First-principles data

We ran DFT-LDA on Cd2Os2LaC [P4/mmm, No. 123] and found that its bulk modulus is 176 GPa.

When Sc2SnN3 [P-3m1] is calculated with PET-OMAD-S (machine-learned potential), the bulk modulus is 180 GPa.

We ran SG4 on HgTiMg2 [P4/mmm, No. 123] and found that its bulk modulus is 74 GPa.

We ran r2SCAN meta-GGA on Sc3Ca2S6 [C2/m, No. 12] and found that its bulk modulus is 67 GPa.

We ran PET-OMAD-S (machine-learned potential) on Mg3STe2 [P3m1, No. 156] and found that its bulk modulus is 39 GPa.

When Ba2SeH2 [I4/mmm, No. 139] is calculated with PET-MAD-S 1.6 (machine-learned potential), the bulk modulus is 35 GPa.

When Zn2Pt3V [P4/mmm, No. 123] is calculated with SevenNet-l3i5 (machine-learned potential), the bulk modulus is 170 GPa.

We ran PET-MAD-S 1.6+D3(BJ) (machine-learned potential) on Se2S [C2, No. 5] and found that its bulk modulus is 12 GPa.

We ran SevenNet-0 (machine-learned potential) on Cu2AgCo2 [R-3m, No. 166] and found that its bulk modulus is 149 GPa.

We ran r2SCAN+D3(BJ) on InAsS [C2/m, No. 12] and found that its bulk modulus is 21 GPa.

When GaSeS [P-1] is calculated with DFT-LDA, the bulk modulus is 39 GPa.

We ran DFT (PBEsol) on InAuSTe [R3m, No. 160] and found that its bulk modulus is 55 GPa.

We ran PET-OMat-S (machine-learned potential) on GaPt2 [P63/mmc, No. 194] and found that its bulk modulus is 195 GPa.

When Cu3PSSe3 [Cm] is calculated with PET-OMAD-S (machine-learned potential), the bulk modulus is 78 GPa.

We ran PET-OMAD-S (machine-learned potential) on NbVO5 [P4/nmm] and found that its bulk modulus is 84 GPa.

We ran DFT (PBEsol) on SnGa2MgN4 [Pmm2, No. 25] and found that its bulk modulus is 151 GPa.